Calculated properties

r2SCAN gives C3Hf4S3V2 (No. 15) a hafnium 5d occupation number per atom of 3.0, a vanadium 3d occupation number per atom of 3.8, a mean energy of the filled vanadium 3d states measured from the Fermi level of -2.50 eV, a carbon 2p occupation number per atom of 3.4, a mean energy of the filled carbon 2p states measured from the Fermi level of -4.00 eV and a sulfur 3p occupation number per atom of 4.6.
r2SCAN gives CrNi2Rh5 (I4/mmm) a chromium 3d occupation number per atom of 4.9, a mean energy of the filled chromium 3d states measured from the Fermi level of -2.38 eV, a nickel 3d occupation number per atom of 8.7, a mean energy of the filled nickel 3d states measured from the Fermi level of -2.22 eV, a rhodium 4d occupation number per atom of 8.2 and a mean energy of the filled rhodium 4d states measured from the Fermi level of -3.09 eV.
r²SCAN+rVV10 predicts that AsRb3S11Ta2 (No. 9) has a formation enthalpy of -1.00 eV per atom.
r²SCAN+rVV10 gives CeS4Sr2 (No. 55) a conduction-band density-of-states effective mass of 34 m0, an effective density of states in the conduction band at room temperature of 4.9e+21 cm^-3, an energy offset of the second conduction band from the first of 0.00 eV, a valence-band hole effective mass of 2.6 m0, an effective hole mass for density of states calculations of 5.1 m0 and an effective density of states in the valence band at room temperature of 2.9e+20 cm^-3.
r2SCAN gives NiSn4Y (No. 65) a mean Bader charge on yttrium atoms of 1.56 e, a mean Bader charge on nickel atoms of -0.42 e and a mean Bader charge on tin atoms of -0.28 e.
r2SCAN predicts that La2O6W (No. 19) has a calculated aV (lowest direct gap) of 0.44 eV and a bulk modulus of elasticity of 119 GPa.
r2SCAN gives CaGeOSr2 (No. 123) an unsigned quadrupole coupling constant (QCC) of Ca of 4.74 MHz, a Ca NQR frequency ν_NQR (highest line) of 1.02 MHz, a principal EFG component Vzz at the Ge site of -4.83 ×10²¹ V/m², an EFG asymmetry (Ge) of 0.00, an unsigned quadrupole coupling constant (QCC) of Ge of 22.9 MHz and a Ge NQR frequency ν_NQR (highest line) of 3.82 MHz.
r2SCAN gives LaCoRh2B (P4/mmm) a D(EF) of 0.28 per eV per atom.
r2SCAN predicts that NaZnInF4 (P21/m) has a fluorine 2p occupation number per atom of 5.7 and a mean energy of the filled fluorine 2p states measured from the valence band edge of -3.48 eV.
r2SCAN predicts that GaP2Sc6Se3 (No. 12) has an unscreened plasma frequency of 2.96 eV, a root-mean-square Fermi velocity of 4.68 ×10⁵ m/s, a ρ·λ of 28.2 ×10⁻¹⁶ Ω m², a minimum unscreened plasma frequency of 2.55 eV, a largest principal plasma frequency of 3.16 eV and a best-axis ρλ of 25.2 ×10⁻¹⁶ Ω m².
r2SCAN gives Ba2LaO6Pt (No. 225) a reflectance (λ = 450 nm) of 14 %, a reflectance (λ = 550 nm) of 12 %, a reflectance (λ = 633 nm) of 10 % and a reflectance (λ = 650 nm) of 10 %.
r²SCAN+U gives Ni2O6ScTa (No. 146) a Curie transition temperature of 34 K, a mean-field ordering temperature of 52 K, a Curie-Weiss temperature θCW of -60 K and a magnon band width of 15 meV.
r2SCAN predicts that Mg3RuZn8 (No. 156) has a lightness (L*) of 83, a CIE 1976 a* coordinate of 3, a CIE b* of -3 and a metric chroma C*ab of 4.
r2SCAN gives CoDy3GaS7 (No. 173) (remark: 4f levels left out) an energy above hull (E_hull) of 26 meV per atom, a ρ_calc of 5.72 g/cm³ and a total magnetic moment μ_tot excluding 4f electrons of 0.00 μB per formula unit.
r2SCAN predicts that C3Ga4NTi8 (No. 164) has an unscreened plasma frequency of 3.39 eV, a root-mean-square Fermi velocity of 4.17 ×10⁵ m/s, a ρ·λ of 19.1 ×10⁻¹⁶ Ω m², a minimum unscreened plasma frequency of 1.61 eV, a largest principal plasma frequency of 3.99 eV and a best-axis ρλ of 13.8 ×10⁻¹⁶ Ω m².
r2SCAN gives Ho3Ir (No. 62) an interband ε2 at 0.5 eV of 75, an interband ε2 at 0.75 eV of 44, an interband ε2 at 1 eV of 35, an interband ε2 at 1.25 eV of 24, an interband ε2 at 1.5 eV of 20 and an interband ε2 at 2 eV of 17.
r2SCAN gives AgGe4Pt3Sr2 (No. 115) a DOS(EF) (with SOC) of 0.41 per eV per atom.
r2SCAN predicts that GeIrYb (No. 62) has a mean Bader charge on ytterbium atoms of 1.47 e, a mean Bader charge on iridium atoms of -1.35 e and a mean Bader charge on germanium atoms of -0.12 e.
r2SCAN gives Li5CmO5 (No. 12) a ρλ figure of merit along the worst transport axis of 308 ×10⁻¹⁶ Ω m² and a current spin polarization of 100 %.
r2SCAN predicts that Cr5Pt3 (No. 65) has a 400–700 nm absorption cross section per volume of a sphere in water in the small-particle limit of 10 μm²/μm³ and a 700–1350 nm absorption cross section per volume of a sphere in water in the small-particle limit of 4.6 μm²/μm³.
r2SCAN predicts that NiCu5Al2 (P4/mmm) has a real part of the dielectric constant at a wavelength of 633 nm of -14 and an absorptive part ε2 of the complex permittivity for 633 nm light of 11.
r2SCAN predicts that Mg2Co2Ga (P4/mbm) has a log-log slope of magnetic moment versus volume of 1.16 and a bulk modulus of elasticity of 91.8 GPa.
r²SCAN+rVV10 gives GeNaSe3V (No. 11) a mean atomic volume of 22.8 Å^3/atom.
r2SCAN predicts that GeSb2Ti5 (No. 140) has a shear modulus of 70.5 GPa, an E-modulus of 179 GPa, a Poisson ratio (ν) of 0.27, a ρ_calc of 6.57 g/cm³, a bulk modulus of elasticity of 129 GPa and an elastic anisotropy index Aᵁ of 0.22.
r2SCAN gives Sc2(SO3)3 (P63/m) an energy above hull (E_hull) of 107 meV per atom, a cohesive energy (E_coh) of 5.21 eV per atom and a ρ_calc of 2.56 g/cm³.
r2SCAN gives CaPd6Bi4 (P-6m2) a ρλ figure of merit along the worst transport axis of 20.1 ×10⁻¹⁶ Ω m².
r2SCAN gives CoFe5Rh2 (No. 139) a real part of the dielectric constant at a wavelength of 633 nm of 4.4 and an absorptive part ε2 of the complex permittivity for 633 nm light of 23.
r2SCAN predicts that Ba3InO9Te2 (No. 164) has a mean Ba Bader volume of 23.0 Å^3, a mean In Bader volume of 11.5 Å^3, a mean Te Bader volume of 11.8 Å^3 and a mean O Bader volume of 13.8 Å^3.
r²SCAN+U gives Ba2FeO5Sc (No. 36) an energy offset ΔE to the next same-spin valence band of 0.00 eV.
r2SCAN predicts that AlCaMgSr (No. 216) has a D(EF) of 0.56 per eV per atom.
r²SCAN+rVV10 predicts that MgSc5Se8 (No. 216) has a principal EFG component Vzz at the Mg site of 0.00 ×10²¹ V/m².
r2SCAN gives Ca2Pt3AlGe4 (P-4m2) a 400–700 nm absorption cross section per volume of a sphere in water in the small-particle limit of 22 μm²/μm³ and a 700–1350 nm absorption cross section per volume of a sphere in water in the small-particle limit of 7.0 μm²/μm³.